Calculated properties

Compound & Symmetry & Case & Method & Remark & Result \\
\hline
SiH3 adsorbed on Ru/Si-terminated CsCl-type RuSi(110) precovered with 14.4 Si per nm² & - & 0.97 nm² cell & optB88-vdW//rev-vdW-DF2 & the same calculation in rev-vdW-DF2 missed its lab check on clean surfaces; the surface itself rearranges & formation energy referenced to gas-phase SiH$_4$ and H$_2$ -0.52 eV; change in E$_{ads}$ with respect to the pristine surface (positive = less strongly bound) 0.69 eV \\
Ge/Sn co-substituted Pca2₁ ZrO$_2$ (Ge on 3.12% of cation sites, Sn on 3.12% of cation sites) & - & σ = 0, Zr$_{30}$GeSnO$_{64}$ SQS (one configuration), homogeneous P reversal through Pbcm, O anions traversing the metal planes & HSE06 on r2SCAN+rVV10 geometries & - & computed energy gap (at the transition state) 5.21 eV \\
bixbyite Sc$_2$O$_3$ & - & complex formed by a N atom occupying an O lattice site and a N atom occupying an O lattice site, lowest formation energy configuration for each q & HSE06 & not checked against measurements & E(2+/+) - E$_{VBM}$ 2.75 eV; pressure dependence of the (+2/+1) level above E$_V$, d(E$_T$ − E$_V$)/dP -22 meV/GPa; pressure coefficient of the (+2/+1) transition level relative to the conduction band, as depth below the CBM 30 meV/GPa \\
O penetration into NiSi(010) (Ni/Si termination) & - & axis convention b < a < c, the least-bound O of an adlayer with θ(O) = 5.2 nm⁻² (3 per cell), other O atoms remaining on the surface, hop from the preferred adsorption site to the preferred site 0–2.15 Å deep & rev-vdW-DF2 + harmonic transition-state theory & not checked against measurements; a lower route may have been missed & log₁₀[k(200 °C)/s⁻¹] -10.1; log₁₀[k(300 °C)/s⁻¹] -6.1; log₁₀[k(400 °C)/s⁻¹] -3.3 \\
diamond-cubic Ge & - & complex formed by the F interstitial and a S substitutional, at the measured lattice, charge +1, atom: S with 4 Ge at 2.45 to 3.00 Å, part of the defect & r2SCAN ΔSCF & such values missed their lab check, which had only other elements; one k-point can split like atoms by about 0.3 eV & S 2p BE shift due to initial-state effects, relative to the S-on-Ge defect at q = 0 0.67 eV \\
cubic SrTiO$_3$:Cl (Pm-3m) with Cl_O on 1.23% of O sites, 6.2×10²⁰ cm⁻³ & - & host at its undoped r2SCAN lattice constants, with an ordered array of neutral impurities & r2SCAN & not checked against measurements; forms that distort the whole host were lower & direction-averaged linear strain of the lattice at zero stress 0.329 %; linear lattice dilation per unit dopant density 5.30 Å3; computed strain-only band gap change ΔE$_g$ on doping -0.022 eV \\
amorphous InZnO_x (In/Zn = 2/1) & - & O atom (bonded to 3 In and 1 Zn at 2.00 to 2.55 Å), pristine, quenched model 7 & r2SCAN with semicore states & such values missed their lab check; a learned potential made the glass & ¹⁷O NMR quadrupolar coupling parameter C_Q 2.74 MHz \\
2H-AlN & - & complex formed by a Li atom occupying an Al lattice site and a B atom occupying an Al lattice site, charge 0, spin 1, about C1 symmetry, nucleus: N with 3 Al at 1.89 to 1.90 Å and 1 Li at 2.27 Å, 3.46 Å from the atom with the most spin & DD-PBE0 on HSE06 geometries & - & ¹⁴N isotropic hyperfine coupling constant 10.1 MHz; ¹⁴N dipolar HFCC A$_{dip}$ (A∥ = A$_{iso}$ + 2A_dip) 16.8 MHz; C$_Q$(¹⁴N) 5.29 MHz; N↑ − N↓ in the atom's Voronoi cell 0.720 electrons \\
ZrHfO$_4$ & Pc & complex formed by a Si atom occupying a Hf lattice site and a C atom occupying an O lattice site, polar orthorhombic phase, Hf and Zr in alternate (001) planes, charge -1, spin 1/2, on the O site with 2 Hf and 2 Zr at a mean 2.19 Å, about C1 symmetry, nucleus: Hf with 6 O at 2.04 to 2.36 Å and 1 C at 2.35 Å, 2.35 Å from the atom with the most spin & PBEsol on HSE06 geometries & this charge is never the stable one; the isotropic part lacks core polarization & Hf-177 isotropic HFCC 55.0 MHz; axial part (A∥ − A$_{iso}$)/2 of the ¹⁷⁷Hf hyperfine tensor 9.07 MHz \\
Zr–O bond cleavage in Zr(OH)F$_2$-OZr(OH)$_3$ (a cluster model of ZrO$_2$) by HF in aqueous solution & - & with 3 extra explicit water molecules and 1 M etchant, route where the new group first attaches to the metal & ωB97M-V/SMD//B3LYP-D4 & this method missed its lab check; includes the metal's uptake of water; the metal may hold too few waters; forms with a further bridge, which can be much lower, were left out & relative electronic energy of the product complex (separated reactants set to zero) -167.0 kJ/mol \\
COOH adsorbed on the Ir (100) facet & - & - & rev-vdW-DF2 & - & nearest-neighbour O_ads–Ir_surf distance 2.13 Å; nearest-neighbour C_ads–Ir_surf distance 1.99 Å; longest oxygen-carbon bond length in the adsorbate 1.33 Å; d(O–H) in the adsorbate 0.98 Å \\
GeSe$_2$ in the amorphous state & - & reaction Ge-Se + H2 → Ge-H + H-Se of one molecule with one Ge-Se bond, scission of a representative 2.38 Å bond, with 4 Se around the attacked germanium and 2 Ge subtending 80° at the leaving selenium & r2SCAN+rVV10 & a learned potential made the glass; other bonds change too & ZPE correction to the barrier measured from the separated reactants (free gas and empty glass) 0.10 eV \\
a Si dangling bond (backed by one Ge, one O and one Si) near the interface of HfO2/SiO2 on Si0.75Ge0.25(001) strained to Si & - & 0.6 Å into the Si0.75Ge0.25 from interface 1, the upper (001) face of Si0.75Ge0.25 against SiO2, total charge +1, reaction: Si-H → bare Si + H on a nearby anion & r2SCAN & one path at one site in one model; the end is hardly a minimum; the same calculation in HSE06 missed its lab check & FS energy w.r.t. neutral passivated site + h⁺ at E$_{VBM}$(Si$_{0.75}$Ge$_{0.25}$) 2.47 eV \\
heavily silicon-doped AlAs (F-43m, 1.4×10²¹ dopant atoms/cm³ on 6.25% of the aluminum sites) & - & without spin-orbit coupling, periodic arrangement of neutral dopant atoms, undoped bulk r2SCAN cell dimensions & HSE06 on r2SCAN geometries & this method missed its lab check & electron optical mass 0.466 mₑ; plasma energy E$_p$ without background dielectric screening 2.01 eV \\
aqueous conversion of [WO2(C4H4O5)(OH)]⁻ (distorted octahedral, singlet, ligand bound by 1 alcohol O and 2 carboxyl O, protonated at carboxyl O) to [WO(C4H3O5)(OH)2]⁻ (octahedral, singlet, ligand bound by 1 alcohol O and 2 carboxyl O) & - & balanced by liquid water; ligand, in any protonation state: L-malate & ωB97M-V/SMD//B3LYP-D4 with no outer waters & not checked against measurements & standard ΔG at 25 °C 3.8 kJ/mol \\
gaseous Rh(Me-amd)(C2H4)2 & - & name: (N,N'-dimethylacetamidinato)bis(ethylene)rhodium & binary-encounter-Bethe (BEB) theory on G0W0 levels//ωB97X-D3(BJ) & not checked against measurements & total cross section for ionization by electron impact at 50 eV 34.6 Å²; total cross section for ionization by electron impact at 70 eV 36.3 Å²; total cross section for ionization by electron impact at 100 eV 35.1 Å²; total cross section for ionization by electron impact at 200 eV 27.8 Å²; total cross section for ionization by electron impact at 500 eV 16.3 Å²; total cross section for ionization by electron impact at 1000 eV 9.90 Å² \\